Calculations on Pca2_1 ZrO₂:(Y,Ga) with 3.12% Y and 3.12% Ga on the cation sublattice and 1.56% charge-compensating V_O on the O sublattice (stress-free, one quasi-random Zr30YGaO63 cell, single domain, axis 1 the long one and 3 along the polarization as counted from fluorite) with HSE06 (remark: not checked against measurements) yield a piezoelectric charge constant d33 of -1.0 pm/V, a piezoelectric charge constant d31 of -3.5 pm/V, a piezoelectric charge constant d32 of -2.4 pm/V, a piezoelectric charge constant d15 of -2.8 pm/V, a piezoelectric charge constant d24 of 9.3 pm/V and a substrate-clamped piezoelectric response d33,f along c of -2.69 pm/V.
With LDA, we obtain for polar orthorhombic (Pca21) Hf0.5Zr0.5O2 with Al on 18.8% of the cation sites and compensating vacancies on 4.69% of the O sites (stress-free, one quasi-random Hf13Zr13Al6O61 cell, single domain, axis 1 the long one and 3 along the polarization as counted from fluorite) (remark: not checked against measurements) a piezoelectric charge constant d33 of -4.9 pm/V, a piezoelectric charge constant d31 of 0.8 pm/V, a piezoelectric charge constant d32 of -1.2 pm/V, a piezoelectric charge constant d15 of 0.3 pm/V, a piezoelectric charge constant d24 of 6.6 pm/V and a substrate-clamped piezoelectric response d33,f along c of -5.08 pm/V.
With HSE06, we obtain for wurtzite AlN with Mg on 12.5% of the cation sites and Zr on 12.5% of the cation sites (stress-free, one quasi-random Al36Mg6Zr6N48 cell, single domain) (remark: the same calculation in r2SCAN+rVV10 missed its lab check) a piezoelectric charge constant d33 of 15.6 pm/V, a piezoelectric charge constant d31 of -5.5 pm/V, a piezoelectric charge constant d15 of -2.6 pm/V and a substrate-clamped piezoelectric response d33,f along c of 10.15 pm/V.
With r2SCAN+rVV10, we obtain for wurtzite-type Al₀.₇₅Sc₀.₂₅N with calcium substituted on 2.08% and hafnium on 2.08% of the cation sites (stress-free, one quasi-random Al34Sc12HfCaN48 cell, single domain) (remark: this method missed its lab check) a piezoelectric charge constant d33 of 15.4 pm/V, a piezoelectric charge constant d31 of -5.8 pm/V, a piezoelectric charge constant d15 of -2.9 pm/V and a substrate-clamped piezoelectric response d33,f along c of 9.21 pm/V.
With r2SCAN+rVV10, we obtain for polar orthorhombic (Pca21) HfO2 with Co on 3.12% of the cation sites and compensating vacancies on 1.56% of the O sites (stress-free, one quasi-random Hf31CoO63 cell, single domain, axis 1 the long one and 3 along the polarization as counted from fluorite) (remark: not checked against measurements) a piezoelectric charge constant d33 of -1.8 pm/V, a piezoelectric charge constant d31 of -2.4 pm/V, a piezoelectric charge constant d32 of -2.2 pm/V, a piezoelectric charge constant d15 of -2.5 pm/V, a piezoelectric charge constant d24 of 6.6 pm/V and a substrate-clamped piezoelectric response d33,f along c of -3.21 pm/V.
Calculations on polar orthorhombic (Pca21) HfO2 with Ti on 12.5% of the cation sites (stress-free, one quasi-random Hf28Ti4O64 cell, single domain, axis 1 the long one and 3 along the polarization as counted from fluorite) with r2SCAN (remark: not checked against measurements; functionals disagree widely) yield a piezoelectric charge constant d33 of -3.1 pm/V and a substrate-clamped piezoelectric response d33,f along c of -5.69 pm/V.
Calculations on polar o-ZrO₂ co-doped on the cation sublattice with La (6.25%) and Nb (6.25%) (stress-free, one quasi-random Zr28La2Nb2O64 cell, single domain, axis 1 the long one and 3 along the polarization as counted from fluorite) with r2SCAN (remark: not checked against measurements) yield a piezoelectric charge constant d33 of -2.7 pm/V, a piezoelectric charge constant d31 of -6.6 pm/V, a piezoelectric charge constant d32 of -2.5 pm/V, a piezoelectric charge constant d15 of -5.0 pm/V, a piezoelectric charge constant d24 of 10.2 pm/V and a substrate-clamped piezoelectric response d33,f along c of -5.20 pm/V.
Calculations on polar orthorhombic (Pca21) HfO2 with Ca on 9.38% of the cation sites and compensating vacancies on 4.69% of the O sites (stress-free, one quasi-random Hf29Ca3O61 cell, single domain, axis 1 the long one and 3 along the polarization as counted from fluorite) with PBEsol (remark: not checked against measurements; the polar phase is strongly distorted; a more distorted form of the stress-free polar phase is lower) yield a piezoelectric charge constant d33 of 0.0 pm/V, a piezoelectric charge constant d31 of 5.3 pm/V, a piezoelectric charge constant d32 of -4.7 pm/V, a piezoelectric charge constant d15 of 7.5 pm/V, a piezoelectric charge constant d24 of 9.9 pm/V and a substrate-clamped piezoelectric response d33,f along c of -0.19 pm/V.
With r2SCAN+rVV10, we obtain for wurtzite-type GaN with lithium substituted on 4.17% and titanium on 8.33% of the cation sites (stress-free, one quasi-random Ga42Ti4Li2N48 cell, single domain) (remark: this method missed its lab check) a piezoelectric charge constant d33 of 3.3 pm/V, a piezoelectric charge constant d31 of -1.6 pm/V, a piezoelectric charge constant d15 of -3.0 pm/V and a substrate-clamped piezoelectric response d33,f along c of 2.34 pm/V.
With HSE06, we obtain for polar o-ZrO₂ with 12.5% of the cations replaced by La and 3.12% of the O sites left vacant as compensation (stress-free, one quasi-random Zr28La4O62 cell, single domain, axis 1 the long one and 3 along the polarization as counted from fluorite) (remark: not checked against measurements; the polar phase is strongly distorted; functionals disagree widely) a piezoelectric charge constant d33 of -0.5 pm/V and a substrate-clamped piezoelectric response d33,f along c of -1.41 pm/V.
With r2SCAN, we obtain for Hf₀.₅Zr₀.₅O₂:Ti (Pca2₁, Ti on 6.25% of cation sites) (stress-free, one quasi-random Hf15Zr15Ti2O64 cell, single domain, axis 1 the long one and 3 along the polarization as counted from fluorite) (remark: not checked against measurements) a piezoelectric charge constant d33 of -2.4 pm/V, a piezoelectric charge constant d31 of -9.1 pm/V, a piezoelectric charge constant d32 of -2.7 pm/V, a piezoelectric charge constant d15 of -7.7 pm/V, a piezoelectric charge constant d24 of 6.7 pm/V and a substrate-clamped piezoelectric response d33,f along c of -4.92 pm/V.
Calculations on wurtzite-type Al₀.₆₇Sc₀.₃₃N with zinc substituted on 2.08% and silicon on 2.08% of the cation sites (stress-free, one quasi-random Al30Sc16SiZnN48 cell, single domain) with HSE06 (remark: the same calculation in r2SCAN+rVV10 missed its lab check) yield a piezoelectric charge constant d33 of 22.3 pm/V, a piezoelectric charge constant d31 of -8.0 pm/V, a piezoelectric charge constant d15 of -2.4 pm/V and a substrate-clamped piezoelectric response d33,f along c of 12.13 pm/V.
Calculations on wurtzite-type AlN with magnesium substituted on 25% and titanium on 25% of the cation sites (stress-free, one quasi-random Al24Mg12Ti12N48 cell, single domain) with r2SCAN (remark: the same calculation in r2SCAN+rVV10 missed its lab check) yield a piezoelectric charge constant d33 of 15.6 pm/V, a piezoelectric charge constant d31 of -5.6 pm/V, a piezoelectric charge constant d15 of -1.9 pm/V and a substrate-clamped piezoelectric response d33,f along c of 9.24 pm/V.
With r2SCAN+rVV10, we obtain for polar o-Hf₀.₅Zr₀.₅O₂ with 9.38% of the cations replaced by Zn and 4.69% of the O sites left vacant as compensation (stress-free, one quasi-random Zr15Hf14Zn3O61 cell, single domain, axis 1 the long one and 3 along the polarization as counted from fluorite) (remark: not checked against measurements; linear only in small strains) a piezoelectric charge constant d33 of -1.6 pm/V, a piezoelectric charge constant d31 of 2.0 pm/V, a piezoelectric charge constant d32 of -2.7 pm/V, a piezoelectric charge constant d15 of 2.5 pm/V, a piezoelectric charge constant d24 of 11.4 pm/V and a substrate-clamped piezoelectric response d33,f along c of -2.10 pm/V.
Calculations on wurtzite AlN doped with In (25% of all cation sites), with the dopants filling adjacent c-planes in sequence (stress-free, Al36In12N48 cell, single domain) with r2SCAN+rVV10 (remark: this method missed its lab check) yield a piezoelectric charge constant d33 of 4.3 pm/V, a piezoelectric charge constant d31 of -2.1 pm/V, a piezoelectric charge constant d15 of -5.2 pm/V and a substrate-clamped piezoelectric response d33,f along c of 3.12 pm/V.
Calculations on wurtzite-type GaN with calcium substituted on 25% and titanium on 25% of the cation sites (stress-free, one quasi-random Ga24Ca12Ti12N48 cell, single domain) with PBEsol (remark: the same calculation in r2SCAN+rVV10 missed its lab check) yield a piezoelectric charge constant d33 of 16.1 pm/V, a piezoelectric charge constant d31 of -6.5 pm/V, a piezoelectric charge constant d15 of -4.4 pm/V and a substrate-clamped piezoelectric response d33,f along c of 8.39 pm/V.
Calculations on wurtzite-type AlN with zinc substituted on 4.17% and tantalum on 2.08% of the cation sites (stress-free, one quasi-random Al45Zn2TaN48 cell, single domain) with r2SCAN (remark: the same calculation in r2SCAN+rVV10 missed its lab check) yield a piezoelectric charge constant d33 of 5.4 pm/V, a piezoelectric charge constant d31 of -2.2 pm/V, a piezoelectric charge constant d15 of -2.5 pm/V and a substrate-clamped piezoelectric response d33,f along c of 4.13 pm/V.
With r2SCAN+rVV10, we obtain for wurtzite AlN with Sr on 8.33% of the cation sites and Ge on 8.33% of the cation sites (stress-free, one quasi-random Al40Sr4Ge4N48 cell, single domain) (remark: this method missed its lab check) a piezoelectric charge constant d33 of 5.4 pm/V, a piezoelectric charge constant d31 of -2.2 pm/V, a piezoelectric charge constant d15 of -4.2 pm/V and a substrate-clamped piezoelectric response d33,f along c of 3.98 pm/V.
Calculations on wurtzite AlN doped with La (16.7% of all cation sites), with the dopants filling adjacent c-planes in sequence (stress-free, Al40La8N48 cell, single domain) with HSE06 (remark: the same calculation in r2SCAN+rVV10 missed its lab check; uncertain, as one strain is very soft) yield a piezoelectric charge constant d33 of 6.4 pm/V, a piezoelectric charge constant d31 of -2.8 pm/V and a piezoelectric charge constant d15 of -33.8 pm/V.
Calculations on Hf₀.₂₅Zr₀.₇₅O₂:Ce (Pca2₁, Ce on 3.12% of cation sites) (stress-free, one quasi-random Zr24Hf7CeO64 cell, single domain, axis 1 the long one and 3 along the polarization as counted from fluorite) with r2SCAN+rVV10 (remark: not checked against measurements) yield a piezoelectric charge constant d33 of -2.8 pm/V, a piezoelectric charge constant d31 of -2.4 pm/V, a piezoelectric charge constant d32 of -2.8 pm/V, a piezoelectric charge constant d15 of -2.6 pm/V, a piezoelectric charge constant d24 of 7.9 pm/V and a substrate-clamped piezoelectric response d33,f along c of -4.48 pm/V.
Calculations on polar o-Hf₀.₅Zr₀.₅O₂ co-doped on the cation sublattice with Ga (6.25%) and Ta (6.25%) (stress-free, one quasi-random Hf14Zr14Ga2Ta2O64 cell, single domain, axis 1 the long one and 3 along the polarization as counted from fluorite) with LDA (remark: not checked against measurements) yield a piezoelectric charge constant d33 of -2.8 pm/V, a piezoelectric charge constant d31 of -2.9 pm/V, a piezoelectric charge constant d32 of -2.2 pm/V, a piezoelectric charge constant d15 of -2.8 pm/V, a piezoelectric charge constant d24 of 10.0 pm/V and a substrate-clamped piezoelectric response d33,f along c of -4.42 pm/V.
With r2SCAN, we obtain for wurtzite-type ZnO with sodium substituted on 4.17% and scandium on 4.17% of the cation sites (stress-free, one quasi-random Zn44Na2Sc2O48 cell, single domain) (remark: the same calculation in r2SCAN+rVV10 missed its lab check) a piezoelectric charge constant d33 of 14.7 pm/V, a piezoelectric charge constant d31 of -6.9 pm/V, a piezoelectric charge constant d15 of -12.6 pm/V and a substrate-clamped piezoelectric response d33,f along c of 7.03 pm/V.
Calculations on wurtzite-type AlN with calcium substituted on 12.5% and hafnium on 12.5% of the cation sites (stress-free, one quasi-random Al36Ca6Hf6N48 cell, single domain) with r2SCAN (remark: the same calculation in r2SCAN+rVV10 missed its lab check) yield a piezoelectric charge constant d33 of 11.9 pm/V, a piezoelectric charge constant d31 of -4.6 pm/V, a piezoelectric charge constant d15 of -2.9 pm/V and a substrate-clamped piezoelectric response d33,f along c of 7.60 pm/V.
Calculations on polar o-HfO₂ with 6.25% of the cations replaced by Bi and 1.56% of the O sites left vacant as compensation (stress-free, one quasi-random Hf30Bi2O63 cell, single domain, axis 1 the long one and 3 along the polarization as counted from fluorite) with r2SCAN+rVV10 (remark: not checked against measurements) yield a piezoelectric charge constant d33 of -1.8 pm/V, a piezoelectric charge constant d31 of -3.3 pm/V, a piezoelectric charge constant d32 of -2.1 pm/V, a piezoelectric charge constant d15 of -3.4 pm/V, a piezoelectric charge constant d24 of 6.3 pm/V and a substrate-clamped piezoelectric response d33,f along c of -3.53 pm/V.